First-principles data

PuGe in Pnma, No. 62, ε_biax = +1.5% in the (100) plane, all other strains zero by PET-OMat-S (machine-learned potential) (remark: doubtful: it relaxed to a cell whose proportions differ from the given one's by over 8%) => strain energy 4.726 meV atom⁻¹, ⟨σ∥⟩ (tension positive) 2.024 GPa
Co₂Pd₆Ni in Fmmm, No. 69, ε_biax = +1.5% in the (001) plane, all other strains zero by EAM (force field) => strain energy 7.430 meV atom⁻¹, ⟨σ∥⟩ (tension positive) 5.619 GPa
AlB2-type ZrB₂ in P6/mmm, No. 191, ε_[11̄00] = -3%, uniaxial by PET-OMat-S (machine-learned potential) => strain energy 15.59 meV atom⁻¹, uniaxial normal stress (compression negative) -16.41 GPa
AlHf₂NbO₈ in I4̄m2, No. 119, -2.4% (001) biaxial strain by SevenNet-l3i5 (machine-learned potential) => strain energy 15.73 meV atom⁻¹, ⟨σ∥⟩ (tension positive) -8.716 GPa
In₃Ga₄P₄As₃ in R3m, No. 160, -1.5% (0001) biaxial strain by HSE06 hybrid DFT => strain energy 3.194 meV atom⁻¹, ⟨σ∥⟩ (tension positive) -1.979 GPa
PdO₂F₂ in P1̄, No. 2, +2.4% (100) biaxial strain by rev-vdW-DF2 => strain energy 3.737 meV atom⁻¹, ⟨σ∥⟩ (tension positive) 2.234 GPa
ScGaAl2O6 in P-3m1, +1.5% uniaxial strain along [0001] by GGA-PBEsol => strain energy 1.771 meV atom⁻¹, uniaxial normal stress (compression negative) 4.067 GPa
Cs3NaTe4 in Immm, -1.6% uniaxial strain along [001] by GGA-PBEsol => strain energy 0.906 meV atom⁻¹, uniaxial normal stress (compression negative) -0.352 GPa
TiVGe in I4/mmm, +6.75% shear strain between [100] and [001] by MACE-MPA-0 (machine-learned potential) => strain energy 15.98 meV atom⁻¹, τ_shear 4.824 GPa
ordered Hf₀.₂₅Ti₀.₇₅O₂ in Cm, No. 8, ε_biax = +2% in the (100) plane, all other strains zero by r2SCAN meta-GGA => strain energy 12.87 meV atom⁻¹, ⟨σ∥⟩ (tension positive) 8.347 GPa
TiBr₂I₂ in Cmmm, No. 65, +1.8% [001]/[100] shear strain by MACE-MPA-0+D3(BJ) (machine-learned potential) (remark: doubtful: it relaxed to a cell whose proportions differ from the given one's by over 8%) => strain energy 0.252 meV atom⁻¹, τ_shear 0.140 GPa
Sc₅CoGa₄ in P4/mmm, No. 123, -1% (001) biaxial strain by SevenNet-0 (machine-learned potential) => strain energy 0.424 meV atom⁻¹, ⟨σ∥⟩ (tension positive) -0.343 GPa
CrRh₃ in Pm3̄m, No. 221, ε_[111] = +1.2%, uniaxial by SevenNet-0 (machine-learned potential) => strain energy 1.604 meV atom⁻¹, uniaxial normal stress (compression negative) 3.095 GPa
AlSiSb in P3m1, No. 156, ε_biax = +3% in the (112̄0) plane, all other strains zero by MACE-MPA-0 (machine-learned potential) => strain energy 19.25 meV atom⁻¹, ⟨σ∥⟩ (tension positive) 3.590 GPa
Zr₂Mo₃WO₁₆ in P1, No. 1, +0.5% (001) biaxial strain by r2SCAN meta-GGA => strain energy 0.282 meV atom⁻¹, ⟨σ∥⟩ (tension positive) 0.991 GPa
Hg₃ZnSTe₃ in R3m, No. 160, +3.6% [112̄0]/[0001] shear strain by Stillinger-Weber (force field) => strain energy 1.763 meV atom⁻¹, τ_shear 0.519 GPa